Calculated properties

When the reaction Ru(tmm)(CO)3 → Ru(tmm)(CO)2* + CO (Ru(tmm)(CO)3 = tricarbonyl(trimethylenemethane)ruthenium) at a full inhibitor layer of (tert-butyl)(dimethylamino)dimethylsilane (bound by SiMe2(tBu)(NMe2) + H* → SiC6H15* + C2H7N; 0.7 per nm²) on methylated amorphous SiO2 (a model of SiOCH), with 2.8 Si-CH3 and 1.4 OH per nm² (1.45 nm² cell, gas at 10 Pa) is calculated with transition-state theory on HSE06-D3(BJ)//r²SCAN+rVV10 (remark: not checked against measurements; a spectator ligand has slipped on or left its metal; from a constrained structure, not a true saddle; one patch of a glass that a learned potential made; the constraint may raise the top; the slab may have a lower form; the true top may be higher; with estimated vibrations), the log10 of the net rate per site in s⁻¹ at 150 °C, ignoring competing reactions is -22.4, the log10 of the net rate per site in s⁻¹ at 250 °C, ignoring competing reactions is -18.2 and the log10 of the net rate per site in s⁻¹ at 350 °C, ignoring competing reactions is -15.4.

We ran transition-state theory on optB88-vdW//r²SCAN+rVV10 on the reaction MoCl5 → MoCl4* + Cl* at a full inhibitor layer of methanesulfonic acid (bound by MeSO3H → CH3SO3* + ½ H2; 5.6 per nm²), less one molecule per cell, on clean TiN(100) (1.78 nm² slab cell, gas phase at 10 Pa) (remark: not checked against measurements; each molecule is taken to wait as the bound ion; from a constrained structure, not a true saddle; the adsorbed precursor is ionized, so this holds only at about one per cell; with estimated vibrations) and found that its Arrhenius E_a of the reaction from the adsorbed state at 400 °C is 0.47 eV, its decadic logarithm of the rate coefficient in s⁻¹ for reaction out of the adsorbed state at 400 °C is 7.3 and its lg(r_f / s⁻¹) per site, reverse reaction excluded, T = 400 °C is 3.8.

We ran transition-state theory on ωB97M-V//r²SCAN+rVV10 on the reaction [C2H5O]* + Hf(MeCp)2Me(OMe) → Me* + [C2H5O]Hf(MeCp)2(OMe) (Hf(MeCp)2Me(OMe) = methoxo(methyl)bis(methylcyclopentadienyl)hafnium) at a full inhibitor layer of ethanol (bound by EtOH + OH* → C2H5O* + H2O; 5.9 per nm²) on amorphous HfO2 surface with an OH density of 6.7 nm⁻² (1.19 nm² slab cell, gas phase at 10 Pa) (remark: not checked against measurements; a higher saddle may lie on the way; one patch of a glass that a learned potential made; with estimated vibrations) and found that its decadic logarithm of the rate coefficient in s⁻¹ for reaction out of the adsorbed state at 250 °C is -23.1.

When the reaction Ru(C6H6)(chd) → C12H13Ru* + H* (by C-H scission; Ru(C6H6)(chd) = (benzene)(1,3-cyclohexadiene)ruthenium) at a full inhibitor layer of aniline (bound by aniline → C6H6N* + ½ H2; 5.4 per nm²) on bare Cu(111) surface (1.48 nm² slab cell, gas phase at 10 Pa) is calculated with transition-state theory on rev-vdW-DF2//r²SCAN+rVV10 (remark: not checked against measurements; a surface atom is drawn up, over an unknown barrier; from a constrained structure, not a true saddle; the final products' energy is unknown; with estimated vibrations), the log10 of the net rate per site in s⁻¹ at 150 °C, ignoring competing reactions is -32.7, the log10 of the net rate per site in s⁻¹ at 250 °C, ignoring competing reactions is -26.5 and the log10 of the net rate per site in s⁻¹ at 350 °C, ignoring competing reactions is -22.3.

We ran transition-state theory on optB88-vdW//r²SCAN+rVV10 on the reaction TaCl5 → TaCl4* + Cl* at a full inhibitor layer of (dimethylamino)trimethylsilane (bound by SiMe3(NMe2) → SiC5H14N* + ½ H2; 1.9 per nm²), less one molecule per cell, on bare Ru(0001) surface (1.57 nm² slab cell, gas phase at 10 Pa) (remark: not checked against measurements; an unconfirmed saddle; with estimated vibrations) and found that its Arrhenius E_a of the reaction from the adsorbed state at 400 °C is 0.25 eV, its decadic logarithm of the rate coefficient in s⁻¹ for reaction out of the adsorbed state at 400 °C is 11.4, its log10 of the reverse rate constant in s⁻¹ at 400 °C is 10.3 and its lg(r_f / s⁻¹) per site, reverse reaction excluded, T = 400 °C is 4.0.

When the reaction Hf(NMe2)4 → Hf(NMe2)3* + NMe2* (Hf(NMe2)4 = tetrakis(dimethylamido)hafnium) at a full inhibitor layer of butanethiol (bound by BuSH → C4H9S* + ½ H2; 5.3 per nm²), less one molecule per cell, on tungsten (110) surface with an ordered (2×1) oxygen adlayer in three-fold hollows at half-monolayer coverage (1.70 nm² slab cell, gas phase at 10 Pa) is calculated with transition-state theory on optB88-vdW//r²SCAN+rVV10 (remark: not checked against measurements; from a constrained structure, not a true saddle; the final products' energy is unknown; the reference layer relaxed to a lower form; with estimated vibrations), the log10 of the net rate per site in s⁻¹ at 150 °C, ignoring competing reactions is -36.3, the log10 of the net rate per site in s⁻¹ at 250 °C, ignoring competing reactions is -30.7 and the log10 of the net rate per site in s⁻¹ at 350 °C, ignoring competing reactions is -26.9.